Calculated properties

- TcAl6Lu17O36 (space group P1): DFT (r2SCAN) mass per unit volume 8.60 g/cc, E_hull (compound itself excluded from the hull) 63 meV/atom, E_coh per atom 6.97 eV atom⁻¹
- Ta2S3 (space group P21/m): DFT (r2SCAN) mass per unit volume 8.53 g/cc, E_hull (compound itself excluded from the hull) 64 meV/atom, E_coh per atom 6.11 eV atom⁻¹, D(E_F) 0.45 per eV per atom
- CaNi (space group R-3m): r2SCAN+rVV10 mass per unit volume 3.37 g/cc, E_hull (compound itself excluded from the hull) 7 meV/atom, E_coh per atom 3.65 eV atom⁻¹, D(E_F) 0.67 per eV per atom
- orthorhombic MnNdO3: DFT (r2SCAN) mass per unit volume 6.97 g/cc, E_hull (compound itself excluded from the hull) -57 meV/atom, D(E_F) 0.10 per eV per atom
- Mo5Ge3 (space group I4/mcm): DFT (r2SCAN) mass per unit volume 9.63 g/cc, E_hull (compound itself excluded from the hull) 47 meV/atom, E_coh per atom 5.07 eV atom⁻¹, D(E_F) 0.53 per eV per atom
- AuY2Te (space group Cmcm): r2SCAN+rVV10 mass per unit volume 7.90 g/cc, E_hull (compound itself excluded from the hull) 25 meV/atom, E_coh per atom 5.00 eV atom⁻¹, D(E_F) 0.48 per eV per atom
- SnCd32Te31 (space group P-43m): r2SCAN+rVV10 mass per unit volume 5.74 g/cc, E_coh per atom 2.38 eV atom⁻¹
- normal spinel Ga2MnO4: r2SCAN+rVV10 mass per unit volume 5.75 g/cc, E_hull (compound itself excluded from the hull) -41 meV/atom, E_coh per atom 5.12 eV atom⁻¹